Calculated properties

1. uncovered (110) face of tungsten, surface W atom (bonded to 10 W, and to Cl of the adsorbate; level with the adsorbate-free surface's top heavy atom; one of 8 alike) beside reacted Si(nPr)Cl3 (split into C3H7Si (on W) and 3 × Cl (on W)), adsorbate coverage of 0.88 per nm²: r2SCAN+rVV10 (remark: other products may be lower) shortest W–W bond length 2.68 angstrom, maximum W–W bond length 3.17 angstrom, W(surface)-Cl(adsorbate) bond distance 2.53 angstrom
2. aqueous conversion of [Cu(C6H6O7)(H2O)3] (octahedral, doublet, ligand bound by 1 alcohol OH and 2 carboxyl O, protonated at carboxyl O and coordinated alcohol O) to [Cu(C6H6O7)(H2O)2] (square pyramidal, doublet, ligand bound by 1 alcohol OH and 2 carboxyl O, protonated at carboxyl O and coordinated alcohol O), balanced by liquid water; ligand, in any protonation state: citrate: ωB97M-V/SMD//B3LYP-D4 with no outer waters (remark: not checked against measurements) standard Gibbs free energy change at 25 °C -2.0 kJ/mol
3. an O vacancy with added H and F near the interface of amorphous Al2O3 on amorphous InGaZnO4, 2.0 Å into the amorphous Al2O3 from interface 1: DFT-HSE06 (remark: one site in one model; a lower structure may be missing; not checked against measurements) energy of the passivating reaction with atom exchange against H2 and F2 molecules (negative when exothermic), Fermi level mid-gap in amorphous InGaZnO4 -5.08 eV, passivation reaction energy (negative if exothermic) from HF (Fermi level at mid-gap of amorphous InGaZnO4) -2.18 eV
4. In-Zn-O in the amorphous phase (In:Zn at. ratio 1:1), O atom (bonded to 2 In and 2 Zn; to 3 In and 1 Zn without the defect; 3.79 Å from the defect) at interstitial H (charge +1; as a hydroxyl; nearest metals Zn at 2.2 Å, Zn at 2.4 Å, Zn at 2.5 Å, In at 2.6 Å and In at 2.7 Å): DFT-r2SCAN (remark: not checked against measurements; a learned potential made the glass; includes a lasting rearrangement of the glass; without the cell's charged background, about 0.2 eV higher per unit of positive charge; with the core hole its sign may differ) O 1s XPS binding energy shift (initial-state approximation) referenced to the mean of all O sites in the defect-free film -0.45 eV, change in the atom's initial-state O 1s binding energy on introducing the defect -0.15 eV
5. gas-phase dissociation SnH(NMe2)⁺ → SnH⁺ + NMe2: ωB97M-V//ωB97X-D3(BJ) (remark: not checked against measurements) energy change on dissociation at 0 K 2.19 eV
6. monoclinic HfO2 (space group P21/c), Al on Hf's site next to N on O's site, charge -1, spin 1/2, on the O site with 3 Hf at a mean 2.08 Å, about C1 symmetry, nucleus: Hf with 6 O at 2.03 to 2.28 Å and 1 N at 2.17 Å, 2.17 Å from the atom with the most spin: PBEsol on HSE06 geometries (remark: this charge is never the stable one) atomic spin population (Voronoi partitioning) 0.004 electrons
7. clean (0001) facet of Ru, tetrakis(dimethylamido)titanium adsorbed on a full inhibitor layer of (dimethylamino)trimethylsilane (bound by SiMe3(NMe2) → SiC5H14N* + ½ H2; 1.9 per nm²), 1.57 nm² slab cell, gas phase at 10 Pa: transition-state theory on r2SCAN+rVV10 (remark: not checked against measurements; with estimated vibrations) log10 of the equilibrium site occupancy (fraction of sites) by the intact molecule at 250 °C, neglecting reactions -9.1
8. freestanding ZrO2 membrane with (010) faces and 4 cation layers, derived from the monoclinic P21/c polymorph, clean surface: one-shot HSE06 on r2SCAN+rVV10 orbitals and geometries (remark: not checked against measurements; the film left that phase as it relaxed, and what it became depends on the search; the k-mesh can miss a band edge) IP (average of both sides) 9.08 eV, mean electron affinity of the two faces 3.58 eV, calculated bandgap energy (counting any surface states) 5.50 eV
9. InGaZnO4 in the amorphous phase, In atom (bonded to 5 O at 2.05 to 2.18 Å), non-defective cell, melt-quench realization 5: LAK on r2SCAN geometries (remark: such values missed their lab check, which had only other elements; a learned potential made the glass) C_Q(¹¹⁵In) -97 MHz
10. iPrOH adsorbed on β-Si3N4(0001) with 6.0 NH2 and 6.0 NH per nm², molecular adsorption, coverage 0.67 nm⁻²: HSE06-D3//r2SCAN+rVV10 (remark: not checked against measurements) E_ad (negative values indicate attraction to the surface) -0.58 eV
11. hexagonal germanium (space group P63/mmc, no. 194), interstitial He at the I3 (T2) stacking fault on (0001), charge state 0: r2SCAN (VASP) q_Bader(He) at the lowest-energy site in or beside the fault -0.1 e, minimum He–Ge separation for the most stable site at or adjacent to the fault 2.658 angstrom, Bader charge on He in the bulk-like region far from the fault -0.1 e, shortest nearest-neighbour distance d(He–Ge) at a site remote from the fault 2.657 angstrom, V_rel (far from the fault) 3.2 Å3
12. amorphous In-Ga-Zn oxide (In:Ga:Zn = 5:1:3), O atom (neighbours Ga at 1.94 Å (which has 5 O), In at 2.07 Å (5 O), In at 2.09 Å (5 O); 2.44 Å from the defect) at interstitial H (charge -1; as H on metal; nearest metals In at 1.8 Å, In at 2.3 Å, In at 2.4 Å, Zn at 2.7 Å and In at 3.4 Å): DFT-r2SCAN (remark: not checked against measurements; a learned potential made the glass; usually not the lowest form at this charge; includes a lasting rearrangement of the glass; without the cell's charged background, about 0.2 eV higher per unit of positive charge; with the core hole its sign may differ) O 1s XPS binding energy shift (initial-state approximation) referenced to the mean of all O sites in the defect-free film -0.78 eV, change in the atom's initial-state O 1s binding energy on introducing the defect -0.63 eV
13. pair of neutral Be and Br atoms in vacuum, most stable electronic state found, E = 0 for the dissociated atoms: scalar-relativistic MP2 (remark: not checked against measurements) interatomic potential at 1.4 Å 1.933 eV, interatomic potential at 1.5 Å -0.560 eV, interatomic potential at 1.6 Å -2.110 eV
14. gas-phase ion-pair formation e⁻ + ZrCpBr → ZrBr⁺ + Cp⁻ + e⁻: B2GP-PLYP-D3(BJ)//ωB97X-D3(BJ) (remark: not checked against measurements) minimum energy thermochemically required for the reaction at 0 K 9.80 eV
15. NMe3 adsorbed on amorphous SiO2 with 4.1 F per nm², molecular adsorption, coverage 0.69 nm⁻²: HSE06-D3//r2SCAN+rVV10 (remark: not checked against measurements; one small patch, and a learned potential made the glass; the surface is metastable, as it has a lower form) E_ad (negative values indicate attraction to the surface) -0.54 eV
16. MgF2(110), ligand transfer F* + SiHCl(CH3)2 → Cl* + SiHF(CH3)2, which hands Cl to a top Mg atom (originally bonded to 5 F), 1.58 nm² cell: rev-vdW-DF2//r2SCAN+rVV10 (remark: r2SCAN+rVV10 missed its lab check on barriers) activation energy from the adsorbed state 0.83 eV, transition state energy with respect to the separated reactants -0.04 eV, energy barrier of the back reaction from the adsorbed products 0.36 eV
17. Sn-for-Ti substitution at the (100) 180° domain wall of tetragonal PbTiO3, film lattice parameters a and b pinned to SrTiO3, defect charge 0, on site (0.5, 0.5, 0.5) of the non-polar prototype cell, one defect in every 65 Å² of wall plane, wall held planar throughout its motion: HSE06 on r2SCAN+rVV10 geometries (remark: not checked against measurements; may not be converged with the cell's length) domain-wall step barrier through the defect, easier direction 0.256 eV, E_a for the wall step through the defect, harder direction 0.257 eV, overall DW propagation barrier across the defect site (easier direction) 0.537 eV, E_a for domain-wall motion past the defect (overall, hard direction) 0.539 eV, DW migration barrier, defect-free, same wall area 0.402 eV
18. product adduct of the vapor-phase abstraction step NbBr5 + SiCl3 → NbBr4 + SiBrCl3, calculated as a doublet: PW6B95-D3(BJ)//ωB97X-D3(BJ) (remark: not checked against measurements) enthalpy relative to the separated reactants at 298 K -160.4 kJ/mol
19. Ir (space group Fm-3m), Sb on Ir's site at the top of the slip by 1/6[11-2] on (111): PBEsol on r2SCAN geometries (remark: not checked against measurements) E_seg at the site nearest the fault plane, negative for binding -0.396 eV
20. clean Si(001)-(2×1) surface, reaction Si2H6(g) → Si2H5* + H* (dissociative adsorption) at neighbouring atoms of two dimers in one row (bare Si and bare Si), slab model with a 2.36 nm² lateral cell: r2SCAN+rVV10 (remark: not checked against measurements) E_ads of the unreacted molecule (negative = bound) -0.63 eV, E(product) − E(separated reactants) -2.22 eV
21. a-Si:H with 10 at.% H (H12Si108 model), reaction Si-Si + NH3 → Si-NH2 + H-Si of one molecule with one Si-Si bond, one typical bond, r = 2.33 Å, CN = 4 for the attacked Si and 4 for the leaving Si, all neighbors Si, leaving-atom angles to the bond 98°/99°/102°: PBE0-D3(BJ) on r2SCAN+rVV10 geometries (remark: not checked against measurements; a learned potential made the glass; some cells of the glass have a lower form) relative energy ΔE of the reactant complex (free gas + empty glass = 0) -0.18 eV
22. C5H7O2⁻ binding to [Au(H2O)4]³⁺ in water (giving [Au(C5H7O2)(H2O)3]²⁺ + H2O), ligand, in any protonation state: acetylacetonate: r2SCAN-D4/SMD//B3LYP-D4 with no outer waters (remark: the same calculation in ωB97M-V/SMD missed its lab check; the method's mean absolute error on like measurements is 8.8 log units; a structure keeps a stray imaginary mode) log10 of the association constant at 25 °C 46.9
23. lutetium-doped wurtzite Al0.67Sc0.33N (2.08% of cation sites), 0 GPa, Al31Sc16LuN48 quasirandom supercell, single configuration, one polar domain: DFT-HSE06 (remark: not checked against measurements) second-order elastic constant C11 310 GPa, second-order elastic constant C12 148 GPa, second-order elastic constant C13 134 GPa, second-order elastic constant C33 202 GPa, second-order elastic constant C44 104 GPa
24. cubic elemental rhodium (space group Fm-3m, no. 225), (111) cleavage through a layer of interstitial H, H areal density 4.0 nm⁻², i.e. 1 per 4 in-plane primitive cells, uncharged cell, interlayer spacing 2.19 Å at the cut: DFT-r2SCAN change in relaxed work of separation per H atom (bulk-to-surface segregation energy, negative if embrittling) -0.86 eV, relative change in relaxed work of separation with respect to the pure crystal -12.1 %